First-principles data

According to GGA-PBE, LaFe$_2$Ir$_2$As$_{12}$ in C2/m has a density of states within about 0.4 eV of the Fermi energy of 0.292 states/eV per atom. Experiment gives undoped ZnS (6H, P63mc) a band gap of 3.84 eV. According to PBE0@PBE, the V$_\text{S}$[0] defect (site 3 of 3) in 6H-ZnS in P6$_3$mc (36-atom simulation cell) has a theoretical width of the largest electronic gap close to E$_F$ of 3.513 eV and a theoretical electronic gap between occupied and empty levels of 3.513 eV. At the vdW-DF-C09 level, the Sb$_\text{S}$ defect (site 4 of 4) in WMoS$_2$Te$_2$ in Pm (with 25% antimony) shows a density of states within about 0.4 eV of the Fermi energy of 0.373 states/eV per atom. According to DFT-LDA, Ca$_2$NI in R$\bar{3}$m has a V/N of 21.5 Å³/atom. At the SevenNet-l3i5 (machine-learned potential) level, the V$_\text{O}$[0] defect (6-fold site) in Sr$_2$RuNbO$_6$ in I4/m (30-atom supercell, referenced to the pure elements) shows a ΔE$_f$ of 4.63 eV. At the DFT-LDA level, the Cl$_\text{O}$ defect (site 2 of 3) in Al$_2$O$_3$ in R3m (1 out of 21) (remark: doubtful: it includes the strain energy of another functional's geometry) shows an energy of substitution of 6.84 eV. According to GGA-PBE, a (100) film of ZrTiSi2 (about 7 Å thick (on the ordered crystal's own axes), with Ta for the outermost Ti) has a vacuum work function of 3.93 eV. At the PET-OMat-S (machine-learned potential) level, MnZnF$_2$Cl$_2$ in Cmmm (remark: without LO-TO splitting) shows a highest phonon wavenumber at q = 0 (without LO–TO splitting) of 386 cm⁻¹.